PBEsol on HSE06 geometries run on rutile SnO2 (P42/mnm), F on O's site next to a vacancy of Sn, charge -2, spin 1/2, about C1 symmetry, nucleus: Sn with 6 O at 2.03 to 2.07 Å, 3.95 Å from the atom with the most spin (remark: the isotropic part lacks core polarization) finished: isotropic component of the tin-119 hyperfine tensor = 33.0 MHz, anisotropic ¹¹⁹Sn hyperfine coupling constant b (A∥ = a + 2b) = -0.35 MHz